Formula; Case; Theory; Remark; Shortest adsorbate–surface Mo–C distance [Å]; Shortest adsorbate–surface Cl–C distance [Å]; Shortest adsorbate–surface O–C distance [Å]; Largest change in d(Mo–Cl) from the free to the adsorbed molecule [Å]; Largest change in d(Mo–O) from the free to the adsorbed molecule [Å]
MoO2Cl2 adsorbed on bare diamond(100), with symmetric dimers (2×1); coverage 0.99 per nm², intact; r2SCAN+rVV10; partly dissociated, with a bond stretched by over 18%; 2.08; 1.79; 1.41; 0.573; 0.296